Computed values

Q: What does r2SCAN give for Sc in place of Ti at the interface of C54-TiSi2(311) on Si(111) (1.3×10¹⁴ per cm²) (remark: an idealized interface; this method failed its lab check)?
A: The n-type SBH modulation by the interfacial dopant, relative to the undoped contact is -0.06 eV.

Q: What does HSE06 give for substitutional C on the Si site at the CoSi2(001)/Si(001) interface with half an atomic plane of Co (1.69×10¹⁴ cm⁻²) (remark: another sort of site lies lower; a lone dopant may differ; an idealized interface; the same calculation in r2SCAN failed its lab check)?
A: The n-type SBH modulation by the interfacial dopant, relative to the undoped contact is -0.01 eV.

Task: estimate the r2SCAN result for P_Si at the TiSi(111)/Si(001) interface (1.12×10¹⁴ cm⁻²) (remark: an idealized interface; this method failed its lab check).
Answer: n-type SBH modulation by the interfacial dopant, relative to the undoped contact -0.01 eV

Q: What does r2SCAN give for Au(001)/InP(001) interface with C on the P site (0.72×10¹⁴ cm⁻²) (remark: an idealized interface; this method failed its lab check on Si and Ge)?
A: The n-type SBH modulation by the interfacial dopant, relative to the undoped contact is 0.13 eV.

Task: estimate the r2SCAN result for Y in place of Ti at the interface of C54-TiSi2(010) on Si(001) (0.67×10¹⁴ per cm²) (remark: an idealized interface; this method failed its lab check).
Answer: n-type SBH modulation by the interfacial dopant, relative to the undoped contact -0.03 eV

Q: What does HSE06 give for Se impurity on the N site at the Pt(001)/GaN(0001) interface (1.42×10¹⁴ cm⁻²) (remark: a coarse k-mesh; a lone dopant may differ; an idealized interface; the same calculation in r2SCAN failed its lab check on Si and Ge)?
A: The n-type SBH modulation by the interfacial dopant, relative to the undoped contact is -0.23 eV.

Q: What does r2SCAN give for S impurity on the Si site at the interface between C54-phase TiSi2(311) and Si(111) (1.3×10¹⁴ cm⁻²) (remark: a lone dopant may differ; an idealized interface; this method failed its lab check)?
A: The n-type SBH modulation by the interfacial dopant, relative to the undoped contact is -0.03 eV.

Task: estimate the r2SCAN result for B in place of Si at the interface of TiSi(001) on Si(111) (0.49×10¹⁴ per cm²) (remark: another sort of site lies lower; an idealized interface; this method failed its lab check).
Answer: n-type SBH modulation by the interfacial dopant, relative to the undoped contact 0.12 eV

Q: What does r2SCAN give for Mo substituting for Ti at the TiSi(010)/Si(110) interface (1.59×10¹⁴ cm⁻²) (remark: an idealized interface; this method failed its lab check)?
A: The n-type SBH modulation by the interfacial dopant, relative to the undoped contact is -0.01 eV.

Task: estimate the r2SCAN result for As in place of Si at the interface of Ti5Si3(0001) on Si(111) (0.65×10¹⁴ per cm²) (remark: another sort of site lies lower; an idealized interface; this method failed its lab check).
Answer: n-type SBH modulation by the interfacial dopant, relative to the undoped contact -0.01 eV

Task: estimate the r2SCAN result for Sn_Si at the MoSi2(110)/Si(111) interface (1.95×10¹⁴ cm⁻²) (remark: a nearly equal site gives another shift; an idealized interface; this method failed its lab check).
Answer: n-type SBH modulation by the interfacial dopant, relative to the undoped contact -0.04 eV

Q: What does r2SCAN give for Mo(110)/4H-SiC(0001) interface with O on the C site (1.22×10¹⁴ cm⁻²) (remark: an idealized interface; this method failed its lab check on Si and Ge)?
A: The n-type SBH modulation by the interfacial dopant, relative to the undoped contact is -0.12 eV.